Calculated properties

* Li$_6$CTe (P-6m2, hexagonal): PET-OMat-S (machine-learned potential) lowest zone-centre optic mode frequency (negative when imaginary) -95.39 cm^-1
* Sc$_6$InN$_7$ (R-3m, rhombohedral): SevenNet-0 (machine-learned potential) lowest zone-centre optic mode frequency (negative when imaginary) 69.32 cm^-1
* CaSO$_4$ (calcium sulphate) (F-43m, cubic), -2% uniaxial deformation along [111]: r²SCAN lowest zone-centre optic mode frequency (negative when imaginary) -35.17 cm^-1, average ε$_∞$ 1.778, isotropically averaged refractive index n(λ → ∞) 1.334, Δn (n$_e$ − n$_o$) -0.003 [experiment: unstrained CaSO4 (anhydrite, Cmcm): electronic permittivity 2.5 (polycrystal, at optical frequencies), refractive index 1.569 (at 589 nm), size of the birefringence 0.044 (at 589 nm, gamma minus alpha)]
* fluorite-type nickel disilicide, (001) plane strained biaxially by +1.5%: LDA lowest zone-centre optic mode frequency (negative when imaginary) 305.3 cm^-1